## HfTiSi (101) surface (P4/nmm, tetragonal), 9.9 Å thick film
r2SCAN results
surface energy γ: 2.71 J/m2

## RhPtGe (110) surface (F4̄3m, cubic), 10.1 Å thick film
LDA results
remark: doubtful: it includes the strain energy of another functional's geometry
surface energy γ: 1.92 J/m2

## Co₂Pt (001) surface (I4₁/amd, tetragonal), 21.9 Å thick film
PBEsol results
surface energy γ: 2.37 J/m2

## RbMgCrF6 (P312), (11-20) surface, 10.5 Å film
SevenNet-0 (machine-learned potential) results
surface energy γ: 0.57 J/m2

## Fe₂Al (100) surface (I4/mmm, tetragonal), 5.7 Å thick film
MEAM (force field) results
surface energy γ: 2.18 J/m2

## TiTaNbRh (P4mm), (110) surface, 9.0 Å film
mBEEF results
remark: doubtful: it includes the strain energy of another functional's geometry
surface energy γ: 2.25 J/m2

## MgHg₃S₃Se (112̄0) surface (R3m, rhombohedral), 6.3 Å thick film
r2SCAN+rVV10 results
remark: doubtful: it includes the strain energy of another functional's geometry
surface energy γ: 0.45 J/m2

## Pt₃Bi₄Te₂ (101̄0) surface (P31m, trigonal), 12.2 Å thick film
PBEsol results
surface energy γ: 0.75 J/m2

## Ti2CuAl4 (R3m), (11-20) surface, 5.6 Å film
r2SCAN results
surface energy γ: 1.37 J/m2

## fcc Zr (110) surface, 7.9 Å thick film
r2SCAN results
surface energy γ: 1.73 J/m2
expt.: Zr (α (hcp), P63/mmc): mean surface energy 1.9 J/m²

## Au₂CuSn₃ (112̄0) surface (P6₃22, hexagonal), 11.1 Å thick film
vdW-DF3-opt2 results
remark: doubtful: it includes the strain energy of another functional's geometry
surface energy γ: 0.82 J/m2

## V2AlC (R3m), (11-20) surface, 8.6 Å film
PBEsol results
surface energy γ: 3.18 J/m2

## ZrRuIn (010) surface (Cmcm, orthorhombic), 11.8 Å thick film
PBEsol results
surface energy γ: 0.99 J/m2

## Sr₈Ag (001) surface (I4/mmm, tetragonal), 6.6 Å thick film
HSE06 results
remark: doubtful: it includes the strain energy of another functional's geometry
surface energy γ: 0.33 J/m2

## ScVSb (001) surface (Pnma, orthorhombic), 12.6 Å thick film
optB88-vdW results
remark: doubtful: it includes the strain energy of another functional's geometry
surface energy γ: 1.70 J/m2

## Ti2Co3Si (P63/mmc), (10-10) surface, 12.4 Å film
r2SCAN results
surface energy γ: 2.89 J/m2

## Y₆AuSe₅ (010) surface (C2/m, monoclinic), 12.1 Å thick film
PBEsol results
surface energy γ: 1.04 J/m2

## YPtP (P-6m2), (11-20) surface, 6.1 Å film
PBEsol results
surface energy γ: 1.59 J/m2

## Ir₅InAl₄ (110) surface (P4/mmm, tetragonal), 8.4 Å thick film
HSE06 results
remark: doubtful: it includes the strain energy of another functional's geometry
surface energy γ: 2.22 J/m2

## Ti₂Sn (001) surface (Cmcm, orthorhombic), 8.9 Å thick film
r2SCAN results
surface energy γ: 1.67 J/m2

## Cd₂OS (110) surface (Cmc2₁, orthorhombic), 10.5 Å thick film
r2SCAN+SOC results
remark: doubtful: it includes the strain energy of another functional's geometry
surface energy γ: 0.64 J/m2

## LaRh₂ (101̄0) surface (P6₃/mmc, hexagonal), 9.3 Å thick film
r2SCAN+SOC results
remark: doubtful: it includes the strain energy of another functional's geometry
surface energy γ: 1.46 J/m2

## InAu₂SnBi (010) surface (C2/m, monoclinic), 4.4 Å thick film
HSE06 results
remark: doubtful: it includes the strain energy of another functional's geometry
surface energy γ: 0.42 J/m2

## Tl₂MnSnTe₄ (100) surface (I4̄2m, tetragonal), 12.6 Å thick film
HISS results
remark: not the ground state; doubtful: it includes the strain energy of another functional's geometry
surface energy γ: 0.15 J/m2

## La6CO5 (C2/m), (010) surface, 16.4 Å film
HSE06 results
remark: doubtful: it includes the strain energy of another functional's geometry
surface energy γ: 1.02 J/m2

## InMnGaF₆ (112̄0) surface (P312, trigonal), 8.1 Å thick film
PBEsol results
surface energy γ: 0.35 J/m2

## AgPbSeF (100) surface (P4/nmm, tetragonal), 8.2 Å thick film
LDA results
remark: doubtful: it includes the strain energy of another functional's geometry
surface energy γ: 0.50 J/m2

## FeCo₃Ni₂ (112̄0) surface (P3m1, trigonal), 4.9 Å thick film
HSE06 results
remark: doubtful: it includes the strain energy of another functional's geometry
surface energy γ: 1.86 J/m2

## Ti6Ta2Mo (P-3), (11-20) surface, 11.8 Å film
PBEsol results
surface energy γ: 2.23 J/m2

## SrNi₂Ga₂ (010) surface (Fddd, orthorhombic), 7.8 Å thick film
optPBE-vdW results
remark: doubtful: it includes the strain energy of another functional's geometry
surface energy γ: 1.06 J/m2

## Ba₂Ag₂AsSb (112̄0) surface (P6̄m2, hexagonal), 4.7 Å thick film
HISS results
remark: doubtful: it includes the strain energy of another functional's geometry
surface energy γ: 0.65 J/m2

## D019 Ti3Sn (P63/mmc), (10-10) surface, 10.1 Å film
rev-vdW-DF2 results
remark: doubtful: it includes the strain energy of another functional's geometry
surface energy γ: 1.74 J/m2